First-principles data

- cubic aluminum monophosphide, Nb substitutional on Al (Nb_Al): r²SCAN with HSE06 band edges highest stable charge 2 e, lowest stable charge 0.00 e